Calculated properties

rearranged form of fluorinated β-Ga2O3(010), with terminal F and bridging F, recoil ejection of F from the surface, kick along the outward normal to the F atom, which has 2 F-Ga bonds to the surface and lies 0.31 Å below the highest atom, 1.37 nm² cell at 0 K | r2SCAN (remark: not checked against measurements) | frozen-atom removal energy (to take neutral F far away with every atom frozen) 6.34 eV
H-terminated Si(100)-(2×1) (initially one H per dimer atom) with 5.1 H atoms per nm² replaced by Br, recoil ejection of SiBr from the surface, SiBr recoiling as a unit along the outward normal, bound to the surface by 3 Si–Si bonds, its Si initially 2.08 Å below the uppermost atom, 1.18 nm² supercell at 0 K | r2SCAN (remark: this method missed its lab check on differences between elements' cohesive energies) | frozen-atom removal energy (to take neutral SiBr far away with every atom frozen) 6.23 eV
H-modified Cu(111) (4.6 H nm⁻² added to the bare surface), recoil ejection of Cu from the surface, Cu launched straight out along the surface normal, 9×Cu-Cu + 2×Cu-H bonds, 0.91 Å under the highest atom, A = 0.66 nm², T = 0 K | r2SCAN (remark: this method missed its lab check on differences between elements' cohesive energies) | frozen-atom removal energy (to take neutral Cu far away with every atom frozen) 4.97 eV
Si0.5Ge0.5(100)-(2×1), with one H on each dimer atom, then modified (added HCl: 2.4 per nm²), recoil ejection of H from the surface, kick along the outward normal to the H atom, which has 1 H-Ge bond to the surface and lies 1.84 Å below the highest atom, 1.22 nm² cell at 0 K | r2SCAN (remark: not checked against measurements) | frozen-atom removal energy (to take neutral H far away with every atom frozen) 3.17 eV
hydroxylated monoclinic HfO2(-111) with 2.3 terminal OH and 2.3 bridging OH per nm², recoil ejection of OH from the surface, 1.31 nm² cell, 0 K, initial velocity along the outward normal given to the whole OH unit, which is anchored by 2 O-Hf bonds and whose O sits 1.22 Å below the top atom | r2SCAN (remark: not checked against measurements) | frozen-atom removal energy (to take neutral OH far away with every atom frozen) 6.78 eV
O-modified Al(100) (6.3 O nm⁻² added to the bare surface), recoil ejection of O from the surface, T = 0 K, cell area A = 1.27 nm², outward recoil ⊥ surface, outermost O bound to 3 substrate Al atoms | r2SCAN (remark: this method missed its lab check on differences between elements' cohesive energies) | frozen-atom removal energy (to take neutral O far away with every atom frozen) 8.77 eV
bare p(2×2) buckled-dimer (100) surface of germanium modified by adding 0.8 HF per square nanometer, recoil ejection of H from the surface, H knocked outward at 0° to the surface normal, starting 0.14 Å below the highest atom, 1 H-Ge bond to the substrate, 1.28 nm² supercell at 0 K | r2SCAN (remark: this method missed its lab check on differences between elements' cohesive energies) | frozen-atom removal energy (to take neutral H far away with every atom frozen) 3.13 eV
clean TiN(100) surface after addition of 8.4 O/nm², recoil ejection of N from the surface, N knocked outward at 0° to the surface normal, starting 2.26 Å below the highest atom, 3 N-Ti bonds to the substrate, 0.71 nm² supercell at 0 K | r2SCAN (remark: not checked against measurements) | frozen-atom removal energy (to take neutral N far away with every atom frozen) 7.43 eV
initially bare Mo(110), then modified (added F: 14.3 per nm²), recoil ejection of F from the surface, kick along the outward normal to the F atom, which has 2 F-Mo bonds to the surface and is outermost, 0.84 nm² cell at 0 K | r2SCAN+rVV10 on r2SCAN geometries (remark: the same calculation in r2SCAN missed its lab check on differences between elements' cohesive energies) | frozen-atom removal energy (to take neutral F far away with every atom frozen) 5.27 eV
fluorinated α-Al2O3(0001), with 5.1 terminal F and 5.1 bridging F per nm², recoil ejection of F from the surface, kick along the outward normal to the F atom, which has 3 F-Al bonds to the surface and lies 2.33 Å below the highest atom, 1.37 nm² cell at 0 K | r2SCAN+rVV10 on r2SCAN geometries (remark: not checked against measurements) | frozen-atom removal energy (to take neutral F far away with every atom frozen) 8.00 eV
initially bare cubic TaN(100), then modified (added F: 1.3 per nm²), recoil ejection of F from the surface, topmost F, bonded to 1 surface Ta atom, initial velocity along the outward normal, 0.77 nm² supercell, T = 0 K | r2SCAN+rVV10 on r2SCAN geometries (remark: not checked against measurements) | frozen-atom removal energy (to take neutral F far away with every atom frozen) 6.24 eV
originally bare monoclinic ZrO2(-111) on which O has been replaced by 2 Cl at 5.3 per nm², recoil ejection of ZrCl3 from the surface, 1.33 nm² cell, 0 K, initial velocity along the outward normal given to the whole ZrCl3 unit, which is anchored by 3 Zr-Cl bonds and whose Zr sits 1.59 Å below the top atom | PBEsol on r2SCAN geometries (remark: not checked against measurements) | frozen-atom removal energy (to take neutral ZrCl3 far away with every atom frozen) 5.94 eV
monolayer of MoS2, then modified (added Cl: 8.6 per nm²), recoil ejection of MoCl5 from the surface, kick along the outward normal to the group MoCl5 as a whole, which has 1 Mo-S bond to the surface and whose Mo lies 1.66 Å below the highest atom, 1.40 nm² cell at 0 K | HSE06 on r2SCAN geometries (remark: not checked against measurements) | frozen-atom removal energy (to take neutral MoCl5 far away with every atom frozen) 1.40 eV
amorphous SiO2 with 1.4 free OH per nm², recoil ejection of Si from the surface, kick along the outward normal to the Si atom, which has 4 Si-O bonds to the surface and lies 1.27 Å below the highest atom, 1.45 nm² cell at 0 K | r2SCAN+rVV10 on r2SCAN geometries (remark: not checked against measurements; a learned potential made the glass) | frozen-atom removal energy (to take neutral Si far away with every atom frozen) 19.60 eV
surface-fluorinated bixbyite In2O3(111), 3.4 bridging F nm⁻², recoil ejection of InF from the surface, kick along the outward surface normal applied to InF as a unit, bridging ligands included, 3 In-O, 2 In-F and 2 F-In surface bonds, In 1.50 Å beneath the topmost atom, 1.78 nm² supercell, T = 0 K | PBEsol on r2SCAN geometries (remark: not checked against measurements) | frozen-atom removal energy (to take neutral InF far away with every atom frozen) 9.56 eV